First-principles data

SG4 predicts that Ru3Si3WZr2 (Amm2, #38) (+3% (001) biaxial strain, out-of-plane dimension fixed) has a density of states within about 0.2 eV of the Fermi level of 0.627 states/eV per atom, an energy relative to the unstrained cell of 40.13 meV/atom and a mean in-plane stress, positive in tension of 13.40 GPa.
DFT-LDA predicts that AgAuGa4Pt2 (Pm, #6) (ε_biax = +2% in the (010) plane) has a density of states within about 0.2 eV of the Fermi level of 0.248 states/eV per atom.
GGA-PBEsol gives FeCoPd2 (Pmmm) a density of states within about 0.2 eV of the Fermi level of 1.014 states/eV per atom, a mean Fermi velocity of 2.727 10⁵ m/s, a spin polarisation near the Fermi level of -72.66 % and a largest spin moment on one atom of 2.944 μB.
GGA-PBEsol predicts that CuS2Sc4Se (P2/m, #10) (at the lattice parameters of Y4CuSeS2) has a density of states within about 0.2 eV of the Fermi level of 0.724 states/eV per atom.